DFT results

According to DFT-HSE06, the (11-20) surface plane of AlYN2 [R-3m] (6.4 Å film) has a CBM depth below vacuum of 1.6 eV.

According to r2SCAN+rVV10+SOC, the (111) surface plane of cubic strontium chloride (12.0 Å film) has a CBM depth below vacuum of 1.7 eV.

According to DFT-PBE, the (001) surface plane of MgK2H2F2 [I4/mmm] (19.9 Å film) has a CBM depth below vacuum of 0.8 eV.

At the DFT-PBE level, the (100) surface plane of ordered Sc0.8In0.2N [I4/m] (10.8 Å film) shows a CBM depth below vacuum of 2.7 eV.